a free-standing (100) film of 6 cation layers cut from polar orthorhombic (Pca21) HfO2, polar axis c, 1×2 cell, bare, doped with 1 Si for Hf per 51 Å² cell, dopants in the outermost cation layer by r2SCAN+rVV10 (remark: not checked against measurements; the doped film is only metastable) => average bond-vector distortion on doping, cation layer 1 counted from the dopant side 0.27 Å, average bond-vector distortion on doping, cation layer 2 counted from the dopant side 0.19 Å, average bond-vector distortion on doping, cation layer 3 counted from the dopant side 0.05 Å, average bond-vector distortion on doping, cation layer 4 counted from the dopant side 0.02 Å, average bond-vector distortion on doping, cation layer 5 counted from the dopant side 0.02 Å, average bond-vector distortion on doping, cation layer 6 counted from the dopant side 0.01 Å
SiBrI* ⟶ SiI* + Br* on the Si-terminated ZrSi2(021) surface (c < a < b) by harmonic transition-state theory on RPBE//rev-vdW-DF2 => log10 of the rate constant of the forward reaction in s⁻¹ at 200 °C 9.1, log10 of the rate constant of the forward reaction in s⁻¹ at 300 °C 9.7, log10 of the rate constant of the forward reaction in s⁻¹ at 400 °C 10.1, log₁₀(k_−1/s⁻¹), reverse step, per site with θ = 1 for each reacting adsorbate, T = 300 °C 1.7
SiO2(101) (α-cristobalite, 4.9 single silanols/nm²), gain peak (mostly the antisymmetric N-C stretch of CH3 bonded to N; the higher in wavenumber of 2 such) in the infrared difference spectrum (after less before, reacting groups only, field normal to the surface, 20 cm-1 line width) of the step Hf-O-H* + SiH(NMe2)3 → Hf-O-SiH(NMe2)2* + HNMe2 (earlier: HfCl4 binds at O-H and loses Cl as HCl, then H2O replaces the grafted group's Cl with OH, releasing HCl (three times)), 1.6 nm² supercell by r2SCAN+rVV10 (remark: such values missed their lab check in r2SCAN+rVV10; the product may have lower forms) => harmonic vibrational wavenumber ν̃ 1204 cm^-1
4H-SiC (P63mc), Ga on Si's site next to Mg on Si's site, in its lowest form at each charge by DD-r2SCAN (remark: the pair may not be bound; not checked against measurements) => min eig(Pij), elastic dipole tensor, q = -2, EF − E_VBM = 0 (positive for expansion) 15.3 eV, middle eigenvalue of the elastic dipole tensor, charge state -2, EF at the valence band maximum (positive for lattice expansion) 19.0 eV, highest principal component of the elastic dipole tensor, P_max (charge state -2, Fermi level at the valence band maximum, positive for expansion of the host) 20.4 eV
CH3OH* → CH3O* + H* on Rh(211) precovered with 9.4 CO/nm², 1.07 nm² surface supercell by harmonic transition-state theory on r2SCAN+rVV10//rev-vdW-DF2 (remark: the same calculation in rev-vdW-DF2 missed its lab check on clean surfaces' barriers; the layer rearranges into a higher form than its reference, and a lower one may exist; any barrier to entering the layer is left out; the slab's lower magnetic state isn't used) => log10 of the probability of reaction per impinging gas molecule at 300 °C, provided the layer does not block it -3.5
a-InGaZnO (In:Ga:Zn = 3:2:1), Ga atom (bonded to 4 O; 3.91 Å from the defect) at an O vacancy holding one H (charge +1; as H on metal; the missing O was bonded to 1 In and 2 Ga; nearest metals Ga at 1.7 Å, Ga at 2.1 Å, In at 2.5 Å, Ga at 3.0 Å and Zn at 3.6 Å) by r2SCAN meta-GGA (remark: such values missed their lab check; a learned potential made the glass; the sign means little, as η is near 1) => nuclear quadrupole coupling constant C_Q of ⁷¹Ga 20.8 MHz, asymmetry parameter η of the electric field gradient tensor 0.93
amorphous In-Zn-O with In:Zn = 1:2, O atom (bonded to 2 In and 1 Zn; to 3 In and 1 Zn without the defect; 3.18 Å from the defect) at interstitial H (charge -1; as a hydroxyl; nearest metals Zn at 2.4 Å, Zn at 2.5 Å, In at 2.9 Å, Zn at 3.0 Å and In at 3.1 Å) by HSE06 on r2SCAN geometries (remark: such values missed their lab check; a learned potential made the glass; it may ionize in a larger cell; metals trap two of the electrons, and in HSE06 such forms are almost never as stable as charge +1; includes a lasting rearrangement of the glass) => oxygen-17 quadrupolar coupling C_Q 2.71 MHz
bare GaN(10-10), ordered monolayer of the alcohol C10H5F17O (R-OH → RO* + H*, R = 1H,1H,2H,2H-perfluorodecyl, H* on a surface anion), 3.04 molecules per nm², 1 per cell by optB88-vdW on rev-vdW-DF2 geometries (remark: not checked against measurements) => reaction energy per molecule relative to the uncoated surface and gas-phase molecules (negative = favorable) -3.67 eV